DFT results

Calculations on cubic SnO2 (space group Fd-3m, cubic) with DFT (PBEsol) yield a G_Hill of 54.43 GPa, a VRH Young's modulus of 135.6 GPa, an elastic stiffness constant C11 of 137.6 GPa, an elastic stiffness constant C12 of 64.28 GPa and an elastic stiffness constant C44 of 70.95 GPa. As measured, SnO2 (P42/mnm) has a shear modulus of 101.7 GPa and a Young's modulus of 263 GPa (298 K). Calculations on orthorhombic NbW2CN2 (space group Amm2, orthorhombic) (under uniaxial strain of -3% in the [100] direction) with SCAN yield a DOS near E_F (about ±0.2 eV) of 0.292 states/eV per atom. With SevenNet-l3i5 (machine-learned potential), we obtain for monoclinic Hf8Ni4As3P (space group Cm, monoclinic) (biaxially strained by -0.75% in the (001) plane) a strain energy E_s of 0.928 meV per atom and an average in-plane stress (tensile positive) of -1.171 GPa. Calculations on Na2ScPSe2S2 (space group P2/m) with HSE06 hybrid DFT yield a formation energy from the elements of -1.07 eV atom⁻¹. Calculations on Ti2N2Se (space group P63/mmc) (on the lattice of Hf2N2Se) with HSE06 hybrid DFT yield a DOS near E_F (about ±0.2 eV) of 0.084 states/eV per atom. With DFT-LDA, we obtain for tetragonal RbMgCuTe2 (space group I-4m2, tetragonal) (remark: doubtful) a hole effective mass (harmonic mean over directions) of 0.463 m₀. Calculations on rhombohedral MgAlInGeO6 (space group R3, rhombohedral) with r2SCAN meta-GGA (remark: doubtful) yield a hole effective mass (harmonic mean over directions) of 1.903 m₀. With SG4, we obtain for BaIrGa6 (space group P4/mmm) a volume per atom of 19.6 Å^3/atom.